{"formula": "Sc4CoAs (scandium cobalt arsenide)", "sg": "P4/mcc, #124", "xc": "r2SCAN meta-GGA", "magnetic moment per atom [Bohr magnetons per atom]": 0.00}
{"formula": "Ga7ScAg16B8Se32", "sg": "I-4, #82", "xc": "HSE06 hybrid DFT", "calculated bandgap energy [eV]": 1.94}
{"formula": "BiTeCl (bismuth tellurochloride)", "sg": "P63mc, #186", "case": "(10-12)-oriented surface", "xc": "r2SCAN+rVV10", "remark": "perhaps lowered by a distortion", "surface energy [J m-2]": 0.46}
{"formula": "olivine-type cadmium orthogermanate", "sg": "Pnma, #62", "xc": "DD-r2SCANH with spin-orbit coupling", "calculated bandgap energy [eV]": 3.97, "measured": "band gap 3.15 eV (indirect)"}